Within rev-vdW-DF2//r²SCAN+rVV10, the reaction Cl(g) → Cl(surface) on initially clean TiN(100) after adsorption of 5.6 Cl atoms per nm² (surface unit cell of 0.71 nm²) (remark: not checked against measurements) is found to have a mean reaction energy (from zero up to this coverage) of -3.72 eV.
Hf on Ge's site in GeSi3 (P-4m2) (an ordered alloy) was studied in DFT (r2SCAN), where its distance from the Hf atom to its nearest neighbour, Si (charge 0) equals 2.58 Å and its displacement of the Hf atom from the lattice site (charge 0) equals 0.10 Å.
monolayer PtSe2 on monolayer HfSe2 in antiparallel AbC BaC stacking (stacking written from the bottom layer up, anion sites capitalized, lattice mismatch fully accommodated by strain) was studied in rev-vdW-DF2 (remark: not checked against measurements), where its electrostatic potential step (vacuum above minus below) equals -199.0 mV, its interlayer shear mode of rigid layers equals 11.6 cm-1 and its interlayer breathing mode of rigid layers equals 25.2 cm-1.
Within scalar-relativistic CCSD(T), an isolated pair of neutral O and Bi atoms (lowest electronic state found, relative to the separate atoms) (remark: not checked against measurements; lacks spin-orbit coupling, which matters here) is found to have an interaction energy (1.5 Å apart) of 2.324 eV, an interaction energy (1.6 Å apart) of -0.775 eV and an interaction energy (1.8 Å apart) of -3.283 eV.
Within DFT (r2SCAN), P at the Σ3(112)[1-10] symmetric tilt GB in fcc Cu (1.6 solute atoms/nm²) (remark: this method missed its lab check) is found to have a segregation energy from its most stable site in bulk Cu (negative if bound) (most stable site) of -0.35 eV.
A neutral As atom on Ge's site in clean Ge(001)-2×1 (1.28 nm² cell) was studied in HSE06-D3(BJ)//r²SCAN+rVV10 (remark: r2SCAN+rVV10 missed its lab check), where its segregation energy from the ninth atomic layer to the top atomic layer (negative if favourable) equals -0.95 eV, its segregation energy from the ninth atomic layer to the second atomic layer (negative if favourable) equals -0.57 eV, its segregation energy from the ninth atomic layer to the third atomic layer (between the dimer rows) (negative if favourable) equals -0.24 eV, its segregation energy from the ninth atomic layer to the third atomic layer (under a dimer row) (negative if favourable) equals -0.55 eV, its segregation energy from the ninth atomic layer to the fourth atomic layer (between the dimer rows) (negative if favourable) equals -0.24 eV and its segregation energy from the ninth atomic layer to the fourth atomic layer (under a dimer row) (negative if favourable) equals -0.48 eV.
O vacancy with added H near the amorphous Al2O3/amorphous InGa3Zn2O8 interface (a-InGa3Zn2O8 side of interface 1, d = 0.3 Å) was studied in hybrid DFT (HSE06) (remark: one site in one model; one charge is only metastable; the glass itself may hold the carrier; the passivant doesn't stay bonded at the defect; includes a wider rearrangement of the stack; its depth differs with its charge; this method missed its lab check), where its transition level above valence band of amorphous InGa3Zn2O8 (+3/+1) equals 3.01 eV.
the gas-phase dissociative ionization e⁻ + SnMe(NH2) → Sn(NH2) + CH3⁺ + 2 e⁻ was studied in r²SCAN-D4//ωB97X-D3(BJ) (remark: not checked against measurements), where its thermochemical threshold energy at 0 K equals 12.41 eV.
Within r²SCAN with semicore states, an O atom (bonded to 1 In, 2 Ga and 1 Zn at 1.91 to 2.15 Å) in a-InGaZnO4 cooled at a rate of 270 × 10¹² K/s (sample 6, generated by quenching, no defect introduced) (remark: such values missed their lab check; a learned potential made the glass) is found to have a quadrupole coupling C_Q of ¹⁷O of -2.59 MHz.
CaPtSi (P213) (r2SCAN structure) was studied in HSE06 + Boltzmann transport with a constant mean free path (remark: not checked against measurements), where its transverse orbital magnetoresistance Δρ/ρ (averaged over three axes, with field times mean free path at 100 T nm) equals 0.98 %, its transverse orbital magnetoresistance Δρ/ρ (averaged over three axes, with field times mean free path at 1000 T nm) equals 41 %, its longitudinal orbital magnetoresistance Δρ/ρ (averaged over three axes, with field times mean free path at 100 T nm) equals 0.51 % and its longitudinal orbital magnetoresistance Δρ/ρ (averaged over three axes, with field times mean free path at 1000 T nm) equals 9.5 %.
the Sc + Cs system (two neutral atoms in free space) (energies in the center-of-mass system, collision at zero impact parameter, lowest state found) was studied in scalar-relativistic Hartree-Fock (remark: not checked against measurements), where its distance of closest approach (at 3 eV) equals 2.437 Å, its distance of closest approach (at 10 eV) equals 1.940 Å, its distance of closest approach (at 30 eV) equals 1.569 Å, its distance of closest approach (at 100 eV) equals 1.187 Å, its distance of closest approach (at 300 eV) equals 0.890 Å and its distance of closest approach (at 1000 eV) equals 0.615 Å.
Within optB86b-vdW, a bilayer of MoSSe (Se-Mo-S from the bottom) on WSe2 in AbA BcB stacking (sites lettered from the bottom, anions in capitals, strained to a common lattice) (remark: not checked against measurements) is found to have an electrostatic potential step (vacuum above minus below) of -824.3 mV, an interlayer shear mode of rigid layers of 16.8 cm-1 and an interlayer breathing mode of rigid layers of 28.6 cm-1.
a single Ir adatom at an A step (with a square microfacet), with Ni in every second site of its edge, of Ir(111) was studied in transition-state theory on PBEsol (remark: the same calculation in r2SCAN+rVV10 missed its lab check on barriers; the adatom is metastable, as it's lower once it enters or rearranges the surface; the added element's arrangement is assumed), where its rate per path of hopping along the step's foot (25 °C) equals 2.1e-12 s⁻¹, its rate per path of hopping along the step's foot (100 °C) equals 1.6e-07 s⁻¹, its rate per path of hopping along the step's foot (250 °C) equals 0.058 s⁻¹ and its rate per path of hopping along the step's foot (400 °C) equals 71 s⁻¹.
the reaction Ti(CH3)2Cp2(g) + 17/2 [AlH(CH3)2]2(g) → Al3Ti(s) + 2 AlCp(g) + 12 Al(CH3)3(g) + 17/2 H2(g) was studied in optB88-vdW//rev-vdW-DF2 (remark: this method missed its lab check, putting depositions too far uphill), where its electronic reaction energy equals 8.12 eV, its reaction free energy with each gas at 1 bar (200 °C) equals -1.66 eV, its reaction free energy with each gas at 1 bar (300 °C) equals -3.52 eV and its reaction free energy with each gas at 1 bar (400 °C) equals -5.38 eV.
Within harmonic transition-state theory on rev-vdW-DF2, CH3CHO* + O* -> CH2CHO* + OH* on Ru (0001) (remark: this method missed its lab check on barriers) is found to have a log10 of the forward rate constant in s⁻¹ (200 °C, per site at unit coverages) of 1.8, a log10 of the forward rate constant in s⁻¹ (300 °C, per site at unit coverages) of 3.8, a log10 of the forward rate constant in s⁻¹ (400 °C, per site at unit coverages) of 5.2 and a log10 of the backward rate constant in s⁻¹ (300 °C, per site at unit coverages) of 5.4.
The reaction SiH4(g) → SiH3* + H* (dissociative adsorption; SiH3 goes to the In adatom and H to the In rest atom) at an adatom and the nearest rest atom (bare In and bare In) on clean InN(0001)-2×2 with In adatoms (1.30 nm² cell) was studied in rev-vdW-DF2//r²SCAN+rVV10 (remark: not checked against measurements; its electronic state is in doubt), where its adsorption energy before reaction (negative if bound) equals -0.32 eV.
Within r²SCAN+rVV10, the reaction Ru(EtCp)* + H2 → RuH* + EtCpH on methylated amorphous SiO2 (a model of SiOCH), with 2.8 Si-CH3 and 1.4 OH per nm², carrying the product of O-H* + Ru(EtCp)(dmpd) → O-Ru(EtCp)* + Hdmpd (1.45 nm² surface unit cell) (remark: not checked against measurements; one patch of a glass that a learned potential made; the precursor's own reaction is doubtful; the slab may have a lower form) is found to have a reaction energy (from the separated reactants to the separated products, with the surface annealed) of 2.91 eV.
Within LAK + Boltzmann transport with a constant mean free path, rhombohedral Mo6 Se8 Y1 (#148) (r2SCAN-relaxed structure) (remark: not checked against measurements) is found to have a transverse orbital magnetoresistance Δρ/ρ (averaged over three axes, with field times mean free path at 100 T nm) of 1.6 %, a transverse orbital magnetoresistance Δρ/ρ (averaged over three axes, with field times mean free path at 1000 T nm) of 41 %, a longitudinal orbital magnetoresistance Δρ/ρ (averaged over three axes, with field times mean free path at 100 T nm) of 0.73 % and a longitudinal orbital magnetoresistance Δρ/ρ (averaged over three axes, with field times mean free path at 1000 T nm) of 27 %.
a 180° ferroelectric domain wall lying in the (21-30) plane of wurtzite BeO (IDB* structure, kink-kink separation 2.5 cells, kink-mediated wall motion using the existing kinks) was studied in HSE06 on r²SCAN+rVV10 geometries (remark: not checked against measurements; small changes of the gap are unreliable), where its computed band gap (of a single domain, on the supercell's k-mesh) equals 9.65 eV, its computed band gap (with the walls, on the supercell's k-mesh) equals 9.56 eV, its valence band edge relative to a single domain's equals 0.07 eV and its conduction band edge relative to a single domain's equals -0.01 eV.
Within ωB97M-V/C-PCM//B3LYP-D4, Ga-O bond breaking by Cl⁻(aq) in Ga2O3 modeled as a Ga(OH)2(H2O)-OGa(OH)2(H2O) cluster (extra explicit waters: 3, etchant: 1 M, path: new group binds to the metal first) (remark: this method missed its lab check; the metal has fewer neighbors than in many solids, so may react far more easily than its film; the metal may hold too few waters; ωB97M-V's barriers on metals are below measured ones; forms with a further bridge, which can be much lower, were left out) is found to have a Gibbs energy barrier at 25 °C (largest rise from the reactants or any minimum reached first) of 19.2 kJ/mol and a log10 of the Eyring rate per bond in s⁻¹ (25 °C, 1 mol/L of etchant) of 9.4.
Within LAK on r²SCAN geometries, an O atom (neighbours Zn at 2.03 Å (which has 4 O), In at 2.14 Å (5 O), In at 2.15 Å (6 O), In at 2.26 Å (4 O); 3.28 Å from the defect) at an O vacancy holding one H (charge 0; as H on metal; the missing O was bonded to 2 In, 1 Ga and 1 Zn; nearest metals In at 1.7 Å, Zn at 1.9 Å, Ga at 2.5 Å, In at 2.7 Å and Zn at 3.9 Å) in amorphous indium gallium zinc oxide with an atomic ratio of In:Ga:Zn = 1:2:1 (remark: not checked against measurements; a learned potential made the glass; this form is never the stable one in HSE06) is found to have an isotropic ¹⁷O hyperfine coupling of -56.8 MHz, a principal ¹⁷O hyperfine value (smallest in size) of -47.0 MHz, a principal ¹⁷O hyperfine value (middle in size) of -47.2 MHz and a principal ¹⁷O hyperfine value (largest in size) of -76.3 MHz.
an adlayer of NH on the Si-terminated (111) surface of C54 TiSi2 (1.36 nm² surface supercell) was studied in r²SCAN+rVV10//rev-vdW-DF2 (remark: not checked against measurements), where its mean formation energy per adsorbate (0.7 per nm², against NH3(g) and H2(g)) equals -0.44 eV.
the gas-phase reaction SiMeCl3 + H2O → SiCl3(OH) + CH4 was studied in PBE0-D3(BJ), where its reaction enthalpy at 298 K equals -82.1 kJ/mol and its reaction entropy at 298 K and 1 bar equals 0 J/(mol K).
Within harmonic transition-state theory on RPBE//rev-vdW-DF2, the reaction (Cp)* → cyclo[CCHCHCHCH]* + H* on Ni/Si-terminated NiSi(010) (axes b < a < c) (remark: a much lower path may exist) is found to have a log10 of the forward rate constant in s⁻¹ (200 °C) of 0.9, a log10 of the forward rate constant in s⁻¹ (300 °C) of 3.3, a log10 of the forward rate constant in s⁻¹ (400 °C) of 5.0 and a log10 of the backward rate constant in s⁻¹ (300 °C, per site at unit coverages) of 4.0.
Within ωB97M-V/SMD//B3LYP-D4 with no outer waters, aqueous [TiCl(OH)(H2O)4]²⁺ (octahedral, singlet) is found to have a Wiberg bond order from Ti to Cl of 0.96, a Wiberg bond order from Ti to hydroxide of 1.40, a lowest Wiberg bond order from Ti to water of 0.34 and a highest Wiberg bond order from Ti to water of 0.47.
Within hybrid DFT (HSE06), a substitutional Cu impurity at the Zr site (CuZr) in triclinic HfZrO4 (hafnium zirconate) (#2) (chemically ordered alloy) (remark: a further charge may be stable; this method missed its lab check) is found to have a lowest stable charge of -3 e.
A substitutional F impurity at the Se site (FSe) in triclinic Ge4 S1 Se3 (#2) (chemically ordered alloy, 2i site, 3 Ge neighbors, mean bond length 2.57 Å) was studied in r²SCAN+rVV10, where its distance from the F atom to its nearest neighbour, Ge (charge +1) equals 1.85 Å, its displacement of the F atom from the lattice site (charge +1) equals 0.60 Å, its distance from the F atom to its nearest neighbour, Ge (charge -1) equals 1.84 Å and its displacement of the F atom from the lattice site (charge -1) equals 1.03 Å.
A substitutional Fe impurity at the Sb site (FeSb) in rhombohedral diantimony tritelluride (under the most favourable growth conditions for the dopant, Δμ_Fe = -0.1 eV and Δμ_Sb = -0.18 eV relative to the elemental phases) was studied in r²SCAN+rVV10 with HSE06 band edges (remark: an unsure finite-size correction; not checked against measurements), where its formation energy with Fermi level at valence band top (charge 0) equals 0.58 eV, its formation energy with Fermi level at valence band top (charge -1) equals 0.59 eV and its formation energy with Fermi level in mid gap equals 0.37 eV.
Within ωB97M(2)//PBE0-D3(BJ), the gas-phase reaction Zn(iPr)2 → ZnH(iPr) + propene (remark: not checked against measurements) is found to have a reaction enthalpy at 298 K of 85.4 kJ/mol.
the electron-attachment-induced cleavage of vapor-phase ReOF into neutral ReF and the atomic oxygen anion was studied in CCSD(T)//ωB97X-D3(BJ) (remark: not checked against measurements; some of this molecule's thresholds have a large triples correction; a ground state's spin is unsure), where its thermochemical threshold energy at 0 K equals 5.24 eV.
the gas-phase reaction Ge(OEt)4 + H2S → Ge(OEt)3(SH) + EtOH was studied in ωB97M(2)//PBE0-D3(BJ) (remark: not checked against measurements; the barrier from the reactants' complex may be much higher), where its activation enthalpy at 298 K (one step, from separated reactants) equals 76.2 kJ/mol.
An In atom (bonded to 6 O; 3.72 Å from the defect) at an O vacancy holding one H (charge +1; as H on metal; the missing O was bonded to 3 In; nearest metals In at 2.0 Å, In at 2.2 Å, In at 2.5 Å, In at 3.2 Å and In at 3.7 Å) in amorphous In2O3 was studied in DFT (r2SCAN) (remark: such values missed their lab check, which had only other elements; a learned potential made the glass), where its quadrupole coupling C_Q of ¹¹⁵In equals 339 MHz and its field-gradient asymmetry η equals 0.15.